MgO/BeO superlattice (rock salt, (110) orientation), 7 and 1 cation planes in turn, stress-free, space group Pm, pseudocubic axes a ≤ b, single domain at 0 K and fixed strain by PBEsol (remark: not checked against measurements; r2SCAN+rVV10 misses the rise in permittivity seen in real (Be,Mg)O films) → smallest principal value of the zero-frequency dielectric tensor 9.45, intermediate principal component of the diagonalized static dielectric tensor 9.75, static relative permittivity εr (maximum principal value) 10.6
TiCl4 adsorbed on hydroxylated tetragonal SrTiO3(001), SrO-ended, with 3.3 OH that bridge two Sr and 3.3 lattice OH per nm², coverage 0.83 per nm², intact by r²SCAN+rVV10 (remark: the real surface's reconstruction is left out; the surface is metastable, as it has a lower form; a bond of the surface opens) → shortest bond from adsorbate Cl to surface Sr 3.01 Å, shortest bond from adsorbate Ti to surface O 1.84 Å, min. d(H···Cl), H-bond with surface O-H as the donor 1.94 Å, largest change in Ti-Cl bond length on adsorption 0.337 Å
MeSH adsorbed on hydroxylated monoclinic HfO2(-111), with 2.3 terminal OH and 2.3 bridging OH per nm², intact molecule, surface coverage 0.76 nm^-2 by r²SCAN+rVV10 → surface deformation energy 0.17 eV, adsorbate distortion energy 0.02 eV, adsorbate-surface interaction energy relative to the deformed fragments -1.24 eV, nonlocal dispersion contribution to the adsorption energy -0.28 eV, zero-point energy change upon adsorption (ΔZPE) 0.05 eV, maximum harmonic frequency of the adsorbate 3165 cm⁻¹
monoclinic zirconia, As on the O site, charge +2, spin 1/2, on the O site with 3 Zr at a mean 2.09 Å, about C1 symmetry, nucleus: Zr with 6 O at 2.05 to 2.21 Å and 1 As at 2.58 Å, 2.58 Å from the atom with the most spin by PBEsol on HSE06 geometries (remark: this charge is never the stable one) → site spin magnetisation (Voronoi-cell integration) 0.061 electrons
O vacancy in the vicinity of the a-InGaZnO₄/a-HfO₂ interface, 6.7 Å into the amorphous InGaZnO4 from interface 2, total charge 0, reaction: the O vacancy + H2 → 2 H on its cations by r2SCAN (remark: one path at one site in one model; may include a change elsewhere in the stack; the reactants have a lower arrangement; the products have a lower arrangement; only H's modes are counted; not checked against measurements) → zero-point vibrational energy (ZPVE) correction to the forward barrier height, with H -0.082 eV, zero-point energy correction to the forward activation energy, with deuterium -0.058 eV, zero-point energy correction to the reverse barrier for hydrogen -0.093 eV, ZPVE correction to the reverse reaction barrier with D -0.066 eV, ZPE correction to ΔE_rxn with ordinary hydrogen (protium) 0.011 eV, change in reaction energy due to zero-point energy, deuterated 0.008 eV
α-cristobalite SiO₂(101) surface with 4.9 Si-CH₃ groups per nm², N atom (in F2N; bonded to 2 F, and to C of the surface) of reacted NF3 (split into CH3F2N (with CH3 from the slab, with no bond to the surface) and F (on Si)), surface coverage 0.61 nm⁻² by r²SCAN ΔSCF on r²SCAN+rVV10 geometries (remark: its lab check passed, but had no case like this; other products may be lower; less sure, as electrons probably drifted into a level that the hole pulls down) → N 1s core-level binding energy (CLBE, from the surface's pre-adsorption vacuum level, aligned to one measured peak) 409.25 eV
the reaction Ti(N(CH3)2)3(NH3)(Cp)* → Ti(N(CH3)2)2(NH3)(Cp)* + N(CH3)2* on N/Ti-terminated TiN(100) by rev-vdW-DF2 (remark: this method puts whole depositions too far uphill) → reaction energy for separately adsorbed reactants and products -0.41 eV
atomic I adsorbed on Ru(0001) by rev-vdW-DF2 (remark: this method missed its lab check) → adsorption energy E_ads (negative = bound) -3.70 eV, E_form using HI gas and H₂ gas as references -2.57 eV
gaseous SiH2(OMe2), name: (dimethyl ether)dihydridosilicon by binary-encounter-Bethe (BEB) theory on Hartree-Fock orbitals with an ωB97M-V threshold (remark: not checked against measurements) → peak electron-impact TICS 11.7 Å², position of the maximum in the electron ionisation cross-section 67 eV
the reactant complex of the gas-phase ligand exchange MoO2F2 + AlH3 → MoH(O)2F + AlH2F, singlet by ωB97X-D3(BJ) → Mo–F distance (bond broken in the reaction) 1.85 Å, molybdenum-fluorine bond order from Mayer analysis for the bond that the reaction breaks 0.85, Al–H distance (bond broken in the reaction) 1.81 Å, aluminum-hydrogen bond order from Mayer analysis for the bond that the reaction breaks 0.33, d(Mo–H) for the bond formed by the reaction 1.83 Å, Mayer bond index of the Mo-H bond that the reaction creates 0.61
bare molybdenum(110), bis(acetylacetonato)dioxomolybdenum adsorbed on a full inhibitor layer of acetic acid (bound by AcOH → C2H3O* + O* + ½ H2; 3.9 per nm²), less one molecule per cell,, A = 1.54 nm², P = 10 Pa by transition-state theory on optB88-vdW//r²SCAN+rVV10 (remark: not checked against measurements; with estimated vibrations) → log10(equilibrium coverage) of the molecularly adsorbed species at 250 °C, as a fraction of sites and with reactions neglected 0.0
amorphous InGaZnO₄ with a surface OH density of 6.9 nm⁻², surface Ga atom (bonded to 3 O, and to O of the adsorbate; 1.1 Å below the adsorbate-free surface's top heavy atom) beside the adsorbed product of the step O-AlMe(OiPr)* + H2O → O-Al(OH)(OiPr)* + CH4 (earlier: AlMe2(OiPr) monomer binds at O-H and loses Me as CH4), surface coverage 0.86 nm⁻² by HSE06 ΔSCF on r²SCAN+rVV10 geometries (remark: its lab check passed, but had no case like this; one small patch, and a learned potential made the glass; the surface is metastable, as it has a lower form; the product may have lower forms) → gallium 2p3/2 core-electron binding energy shift (ΔCEBE) from the same level in the substrate 0.86 eV
AlFI surface species on an Al₃Ti(110) slab with aluminum termination by rev-vdW-DF2 → adsorbate net charge from Bader charge analysis -0.73 e, adsorption-induced work function change at a coverage of one adsorbate per 1.4 nm² 0.26 eV, maximum harmonic vibrational wavenumber of the adsorbate 480 cm⁻¹
amorphous In-Ga-Zn oxide (In:Ga:Zn = 2:1:2), O atom (neighbours Ga at 1.81 Å (which has 3 O), Zn at 1.97 Å (4 O), In at 2.10 Å (6 O); 3.04 Å from the defect) at an O vacancy (charge +1; the missing O was bonded to 1 In, 1 Ga and 1 Zn; nearest metals Ga at 1.8 Å, Zn at 1.9 Å, In at 2.4 Å, Zn at 3.3 Å and Zn at 3.4 Å) by r2SCAN (remark: a learned potential made the glass; this form is never the stable one in HSE06) → s-like net spin within the atom's PAW radius 0.004 electrons, p-orbital spin population in the atom's PAW sphere 0.049 electrons
GaAs(110), with one OH on each top Ga and one H on each top As, etch step *Ga + *OH + HF(g) → *Ga-F + H2O(g) (HF turning OH into H2O), simulation cell with a 1.35 nm² cross-section parallel to the surface by HSE06-D3(BJ)//r²SCAN+rVV10 (remark: not checked against measurements; the surface is metastable, as it has a lower form) → energy of adsorption before the reaction step (negative if bound) -0.84 eV, reaction energy from the separated reactants to the separated products -0.35 eV, reaction energy to the adsorbed products, referenced to the separated reactants, excluding desorption -0.82 eV, energy to desorb the gaseous product 0.47 eV
gas-phase reaction [InH2(vinyl)]2 → 2 InH2(vinyl) by a collision-limit estimate on CCSD(T)//PBE0-D3(BJ) (remark: not checked against measurements) → log10 of an upper bound on the high-pressure rate constant in s⁻¹ at 200 °C 9.2, log10 of an upper bound on the high-pressure rate constant in s⁻¹ at 300 °C 11.0, log10 of an upper bound on the high-pressure rate constant in s⁻¹ at 400 °C 12.2
sinoite (disilicon dinitride oxide), O antisite on the N site, charge -2, spin 1/2, about C1 symmetry, nucleus: Si with 1 O at 1.64 Å and 3 N at 1.71 to 1.73 Å, 3.17 Å from the atom with the most spin by HSE06 (remark: this charge is never the stable one; the isotropic part lacks core polarization) → ²⁹Si principal hyperfine coupling constant (smallest in magnitude) -44.7 MHz, ²⁹Si A-tensor principal component of second-largest magnitude -44.8 MHz, largest-magnitude principal component of A(²⁹Si) -52.4 MHz
the gas-phase dissociation SrCl2 → SrCl + Cl by PBE0-D3(BJ)//ωB97X-D3(BJ) (remark: not checked against measurements) → bond dissociation energy at 0 K 4.78 eV
reaction CHBrI(g) + e⁻ → CHBr⁺(g) + I(g) + 2e⁻ by B2GP-PLYP-D3(BJ)//ωB97X-D3(BJ) (remark: not checked against measurements) → 0 K thermochemical threshold energy 11.31 eV
dissociative electron capture by gaseous As(SiH₃)₃ to form the As(SiH₃)₂⁻ anion and neutral SiH₃ by ωB97M-V//ωB97X-D3(BJ) (remark: not checked against measurements) → 0 K thermochemical threshold energy 0.73 eV
4H-silicon carbide, Ru on the Si site, Wyckoff 2b site, 4-fold coordinated by C, mean neighbour distance 1.89 Å by DD-RSH-CAM (remark: less sure for a partly filled d or f shell; a charge may not be stable) → charge-state transition level (1+/2+) referenced to the VBM 0.09 eV, charge-state transition level (1+/2+) under the CBM 3.25 eV
wurtzite AlN with Ca on 16.7% of the cation sites and Hf on 16.7% of the cation sites, (0001) film at -2% biaxial strain, one quasi-random Al32Ca8Hf8N48 cell by r²SCAN+rVV10 → mean BEC of N perpendicular to c -2.70 e, average Born effective charge of N, ∥ c -2.80 e
cyclo[C(CCH₃)CCHCHCH]* on Si-terminated CoSi₂(111) by r²SCAN+rVV10//rev-vdW-DF2 (remark: the same calculation in rev-vdW-DF2 missed its lab check) → E_form using CH₄ gas and H₂ gas as references 8.55 eV
Sn-substituted Pca2₁ Hf₀.₅Zr₀.₅O₂, 6.25% of cation sites, (111) thin film under 0% biaxial strain, one quasirandom Hf₁₅Zr₁₅Sn₂O₆₄ supercell by r²SCAN+rVV10 → mean BEC of Sn 4.58 e, mean BEC of Hf 5.23 e, mean BEC of Zr 5.32 e, mean BEC of O -2.62 e
Rh₃₅Si₆₅ with an amorphous structure, prepared by the melt-quenching technique by PBEsol (remark: a learned potential made the glass) → typical distance from each Rh atom to its closest Rh neighbor 2.82 Å, typical Rh–Si distance (closest Si to each Rh) 2.36 Å, typical distance from each Si atom to its closest Si neighbor 2.44 Å
gaseous ZrCl3(O2CH), name: trichloro(formato)zirconium by binary-encounter-Bethe (BEB) theory on Hartree-Fock orbitals with an ωB97M-V threshold (remark: not checked against measurements; Hartree-Fock's electronic state may differ from DFT's) → total electron-impact ionization cross section Q_ion(100 eV) 15.9 Å², total electron-impact ionization cross section Q_ion(200 eV) 12.9 Å², total electron-impact ionization cross section Q_ion(500 eV) 7.74 Å², total electron-impact ionization cross section Q_ion(1000 eV) 4.73 Å²
fragmentation of gaseous GeH₂(OH)₂ into GeH₂(OH) and OH⁻ upon electron capture by r²SCAN-D4//ωB97X-D3(BJ) (remark: not checked against measurements) → 0 K thermochemical threshold energy 2.66 eV
gas-phase oxidative addition Ru(cymene) + SiH2Cl2 → RuH(SiHCl2)(cymene), cymene: p-cymene by ωB97X-D3(BJ) (ωB97X-V for some structures) → entropy change of the reaction at 298 K and 1 bar -201.7 J/(mol K), reaction zero-point energy change ΔE_ZPE 9.4 kJ mol⁻¹
gaseous POF2⁺, singlet, cation of: difluorooxophosphorus by ωB97X-D3(BJ) → zero-point energy EZP 0.299 eV
isolated slab of 6 cation layers cut parallel to the (001) plane of β-Ga₂O₃ (space group C2/m), indexed with a = 12.2 Å, b = 3.0 Å, c = 5.8 Å, (2×1) slab, each surface with 4 adsorbed HF per 37 Å² by r²SCAN+rVV10 (remark: the same calculation in HSE06 missed its lab check; some molecules are loosely bound and turn easily; sensitive to the arrangement of H; the k-mesh can miss a band edge) → IP (bulk VBM, average of both sides) 9.47 eV
SiOC(CH3)(CHC(CH3)(O)) adsorbed on Ni(111) by RPBE//rev-vdW-DF2 (remark: the same calculation in rev-vdW-DF2 missed its lab check) → E_form using CH₄, H₂O, SiH₄ and H₂ gases as references 6.07 eV
LiNbO3-type lithium tantalate, interstitial Ru by r²SCAN with HSE06 band edges (remark: a lower state may be missing; less sure for a partly filled d or f shell; the host's gap is unsure) → charge-state transition level (2+/3+) referenced to the VBM 2.74 eV, charge-state transition level (2+/3+) under the CBM 2.70 eV